We ran HSE on the In_Mg defect in GeMg2PtSr [I4mm, #107] (1/10 substitution) and found that its density of states within about 0.4 eV of the Fermi level is 0.324 states/eV per atom.

When the Cu2Ga7Sr3(100) surface [C2/m, #12] (9.1 Å slab) is calculated with r²SCAN, the mean distance to the nearest neighbour is 2.681 Å, the distance between the film's outermost nuclei is 7.904 Å and the shortest distance between two atoms is 2.406 Å.

We ran HISS on the AgMgZn2(100) surface [I-4m2, #119] (6.1 Å slab) (remark: doubtful: the cell's symmetry or starting geometry may have kept it from a lower structure) and found that its work function is 4.00 eV.

When the (10-10) surface of TiNiSi [P-62m] (20.9 Å film) is calculated with r²SCAN, the mean distance to the nearest neighbour is 2.402 Å, the distance between the film's outermost nuclei is 19.94 Å and the shortest distance between two atoms is 2.283 Å.

When a neutral Co vacancy (16-fold site) in HfCo5 [F-43m] (24-atom cell, Co-rich) is calculated with MACE-MPA-0 (machine-learned potential), the formation energy is 1.58 eV.

We ran optB88-vdW on a sheet of ZrPt2Se5Te [Cm] (1 layer) and found that its theoretical smallest direct gap is 0.895 eV.

We ran r²SCAN on the CoGeHf(001) surface [Pnma, #62] (7.1 Å slab) and found that its mean distance to the nearest neighbour is 2.418 Å, its distance between the film's outermost nuclei is 5.819 Å and its shortest distance between two atoms is 2.341 Å.

We ran r²SCAN on CaLa2Se4 [P2/m, #10] and found that its lattice constant a is 7.211 Å, its lattice constant b is 4.373 Å and its lattice constant c is 7.485 Å.

When the P_As defect in As2InK2Na [C2/c, #15] (1/8 substitution) is calculated with GGA-PBEsol, the substitution energy is 0.16 eV.

When N3Ti2W2 [I4/mmm, #139] is calculated with HISS, the density of states within about 0.4 eV of the Fermi level is 0.244 states/eV per atom.

When the Se_Si× defect in SeSiTh [I4/mmm, #139] (30-atom host supercell) is calculated with r2SCAN+D4 (remark: doubtful), the density of states within about 0.4 eV of the Fermi level is 0.189 states/eV per atom.

When the C14 Laves phase CaCd2(10-10) surface (15.4 Å slab) is calculated with GGA-PBEsol, the work function is 3.22 eV.

When the Al6P5Sb(100) surface [C2, #5] (11.8 Å slab) is calculated with r2SCAN+D3(BJ), the surface energy is 1.16 J/m2.

When the SeSiU(100) surface [I4/mmm, #139] (7.7 Å slab) is calculated with GGA-PBEsol, the mean distance to the nearest neighbour is 2.702 Å, the distance between the film's outermost nuclei is 6.389 Å and the shortest distance between two atoms is 2.502 Å.

When a neutral N vacancy (next to 3 Hf and 3 Sc) in Sc2InHf2N5 [C2/m] (30-atom cell) is calculated with mTASK, the density of states within about 0.4 eV of the Fermi level is 0.242 states/eV per atom.

We ran HSE06@PBE on a nanosheet of ordered GaSe0.75S0.25 [Cm, #8] (2-layer-thick film) and found that its theoretical band gap is 2.48 eV.

We ran EAM (force field) on the TaW4(100) surface [I4/m, #87] (17.8 Å slab) and found that its surface energy is 2.79 J/m2.

When the Mg_Ca× defect in CaMg2Rh [Pnma, #62] (supercell size: 32 atoms, reference: pure elements) is calculated with AM05 (remark: doubtful: it includes the strain energy of another functional's geometry), the formation energy is 0.46 eV.

We ran HSE on Br substituting for Se in Sc5Se4 [I4/m] (1 in 12) and found that its density of states within about 0.4 eV of the Fermi level is 0.614 states/eV per atom.

We ran HSE on Cd substituting for Nb in δ′-NbN [P63/mmc] (1 in 18) and found that its density of states within about 0.4 eV of the Fermi level is 0.205 states/eV per atom.

We ran GGA-PBEsol on the V_In× defect (4-fold site) in ordered Cd0.5Zn0.5In2O4 [R3m, #160] (28-atom host supercell) and found that its net spin moment of the cell is 3 μB and its largest spin moment on one atom is 0.557 μB.

We ran PBEsol+D3(BJ) on Be2MgSe3 [Cc, #9] and found that its theoretical widest gap near the Fermi level is 2.715 eV and its theoretical gap between filled and empty levels is 2.715 eV.

When AlAsGaN [Pmn2_1, #31] is calculated with r2SCAN+D4, the volume is 15.4 Å³/atom.

When the Mn_Ga defect (3-fold site) in iron trigallide [P4_2/mnm, #136] (1/24 substitution) is calculated with BEEF-vdW (remark: doubtful: it includes the strain energy of another functional's geometry), the substitution energy is 1.12 eV.